Compound, Space group, System, experimental value, Functional, Remark, Result
manganese aluminum, Pm-3m, -, "MnAl (τ, P4/mmm): ordered moment = 1.94 μB (for Mn)", r2SCAN+SOC, -, DOS within ~0.4 eV of E_F 0.512 states/eV per atom; largest local magnetic moment (spin contribution) 3.277 Bohr magnetons; largest single-atom μ_orb (magnitude) 0.013 Bohr magnetons
wolframite indium orthoniobate, -, "point defect Ag_In, dopant: Ag, 25%", -, PBEsol+SOC, "doubtful: the cells may be in different spin or electronic states, so their differences needn't come from the stated change", total spin magnetic moment of the cell 1.984 Bohr magnetons
CaNiCN, P4/nmm, "(100) surface plane, 5.1 Å thick film", -, r2SCAN meta-GGA, -, surface energy 1.55 J/m2
Ga5N2P2Sb, R3m, -, -, r2SCAN+SOC, doubtful, DOS within ~0.2 eV of E_F 0.154 states/eV per atom